Calculated properties

monoclinic HfO2 (space group P21/c), Ta on Hf's site, charge -1, spin 1, about C1 symmetry, nucleus: Ta with 7 O at 2.10 to 2.26 Å, part of the defect and with the most spin | HSE06 (remark: transition-metal guests' couplings missed their lab check; much of the isotropic part may be the PAW potential's error; the PAW potential made test molecules' isotropic parts too large; the orbital term is left out, and may be large; the isotropic part lacks core polarization; in a test radical the isotropic part was over 25% off the all-electron value) | ¹⁸¹Ta isotropic hyperfine constant a: -431 MHz
beta-N4Si3 (space group No. 176), interstitial tantalum (Ta_i), charge +1, spin 1, about S6 symmetry, nucleus: Ta with 6 N at 2.40 to 2.41 Å, part of the defect and with the most spin | HSE06 (remark: transition-metal guests' couplings missed their lab check; much of the isotropic part may be the PAW potential's error; the PAW potential made test molecules' isotropic parts too large; the orbital term is left out, and may be large; the isotropic part lacks core polarization; in a test radical the isotropic part was over 25% off the all-electron value) | ¹⁸¹Ta isotropic hyperfine constant a: 621 MHz
Si, interstitial tantalum (Ta_i), charge +2, spin 3/2, about Td symmetry, nucleus: Ta with 10 Si at 2.49 to 2.79 Å, part of the defect and with the most spin | HSE06 (remark: transition-metal guests' couplings missed their lab check; sensitive to the k-mesh; much of the isotropic part may be the PAW potential's error; the PAW potential made test molecules' isotropic parts too large; the orbital term is left out, and may be large; the isotropic part lacks core polarization; in a test radical the isotropic part was over 25% off the all-electron value) | ¹⁸¹Ta isotropic hyperfine constant a: -97.1 MHz